Calculated properties

Ba1 Cr1 H7 Ru1 [P4_2/mmc, No. 131] was studied in DFT (r2SCAN), where its largest site-resolved magnetic moment equals 2.43 Bohr magnetons, its net magnetization equals 0.31 T, its abs((N_↑ − N_↓)/(N_↑ + N_↓)) at E_F equals 100 % and its energy change from FM to the most stable non-FM ordering equals 6 meV per magnetic atom.
Gd9O3N7 [Cm] was studied in DFT-PBE, where its largest site-resolved magnetic moment equals 6.84 Bohr magnetons, its net magnetization equals 1.34 T and its energy change from FM to the most stable non-FM ordering equals -4 meV per magnetic atom.
Within DFT (r2SCAN), Pb2FeSbO6 [C2] is found to have a largest site-resolved magnetic moment of 3.48 Bohr magnetons, a net magnetization of 0.00 T, an abs((N_↑ − N_↓)/(N_↑ + N_↓)) at E_F of 0.0 % and an energy change from FM to the most stable non-FM ordering of -10 meV per magnetic atom.
Within r2SCAN+rVV10, Cl6 Cu1 K2 Ni1 [P2_1/c, No. 14] is found to have a largest site-resolved magnetic moment of 1.49 Bohr magnetons, a net magnetization of 0.00 T and an energy change from FM to the most stable non-FM ordering of -88.6 meV per magnetic atom.